Calculated properties

InGa6AlN8 (F-43m) | HSE | calculated widest band gap in the vicinity of the Fermi level 2.685 eV | calculated electronic gap between occupied and empty levels 2.685 eV
CaLa2Se4 (P2/m) | r2SCAN0 | calculated widest band gap in the vicinity of the Fermi level 2.955 eV | calculated electronic gap between occupied and empty levels 2.955 eV